| compound | case | functional | remark | ¹⁷O quadrupole coupling constant (C_Q) [MHz] |
|---|---|---|---|---|
| amorphous InGaZnO$_{4}$ generated with a cooling rate of 3 K/ps | O atom (bonded to 2 Ga and 1 Zn at 1.84 to 1.97 Å), defect-free, quenched sample 4 | LAK on r2SCAN geometries | such values missed their lab check; a learned potential made the glass | 5.23 |